DFT results

| formula | case | method | remark | result |
|---|---|---|---|---|
| SiMe3(OEt) adsorbed on hydroxylated α-Al2O3(0001), with 15.3 bridging OH per nm² | molecular adsorption, coverage 0.73 nm⁻² | ωB97M-V//r2SCAN+rVV10 | not checked against measurements | ΔE_ads (negative means binding) -0.88 eV |
| Zr(NMe2)4 adsorbed on amorphous SiO2 with 4.1 Si-CH3 per nm² | molecular adsorption, coverage 0.69 nm⁻² | RPBE-D3//r2SCAN+rVV10 | not checked against measurements; one small patch, and a learned potential made the glass | ΔE_ads (negative means binding) -0.89 eV |
| Si2Cl6 adsorbed on Si(110), with one H on each top Si atom | coverage 0.80 per nm², intact | HSE06-D3//r2SCAN+rVV10 | not checked against measurements | ΔE_ads (negative means binding) -0.55 eV |
| trisilylamine adsorbed on hydroxylated anatase TiO2(001), with 4.7 terminal OH per nm² | molecular adsorption, coverage 0.78 nm⁻² | HSE06-D3//r2SCAN+rVV10 | not checked against measurements; the real surface's reconstruction is left out | ΔE_ads (negative means binding) -1.00 eV |
| BHF2* on Ir(211) | - | r2SCAN+rVV10//rev-vdW-DF2 | the same calculation in rev-vdW-DF2 missed its lab check; some starts fell apart, so it may be short-lived | binding energy to the surface (negative if bound) -0.34 eV; E_form (ref. HF(g), BH3(g), H2(g)) -3.35 eV |
| SiH2(NHtBu)2 adsorbed on bare Ru(0001) | molecular adsorption, coverage 0.63 nm⁻² | r2SCAN+rVV10 | this method missed its lab check; at best metastable, as a reacted form is lower in r2SCAN+rVV10 | ΔE_ads (negative means binding) -1.09 eV |
| HF adsorbed on fluorinated monoclinic HfO2(-111), with 18.3 F per nm² | coverage 0.76 per nm², intact | HSE06-D3//r2SCAN+rVV10 | not checked against measurements; the surface is metastable, as it has a lower form; a bond of the surface opens | ΔE_ads (negative means binding) -0.71 eV |
| MoO2F* on Mo(111) | - | rev-vdW-DF2 | this method missed its lab check | binding energy to the surface (negative if bound) -6.67 eV; formation energy (reference phases: Mo(s), HF(g), H2O(g), H2(g)) -4.81 eV |
| C2H6(ads) on β-Si3N4(0001), surface termination 6.0 NH2/nm² + 6.0 NH/nm² | molecular adsorption, coverage 0.67 nm⁻² | ωB97M-V//r2SCAN+rVV10 | not checked against measurements | ΔE_ads (negative means binding) -0.24 eV |
| NH3 adsorbed on bare monoclinic ZrO2(001) | coverage 0.93 per nm², intact | HSE06-D3//r2SCAN+rVV10 | the surface is metastable, as it has a lower form | ΔE_ads (negative means binding) -1.48 eV |
| TiCl4 on Si-terminated C54 TiSi2(111) with 10.3 preadsorbed Cl atoms per nm² | cell cross-section 1.36 nm^2 | r2SCAN+rVV10//rev-vdW-DF2 | the same calculation in rev-vdW-DF2 missed its lab check on clean surfaces; the surface itself rearranges; the layer rearranges into a lower form than its reference; it may split as it lands; may include a further rebuilding of the surface | binding energy to the surface (negative if bound) -0.46 eV |
| atomic O adsorbed on bare TiN(111), ending in Ti | 1.08 adsorbates per nm² | vdW-DF2 | the same calculation in r2SCAN+rVV10 missed its lab check | ΔE_ads (negative means binding) -8.53 eV; Ead referenced to 0.5 O2 -5.84 eV |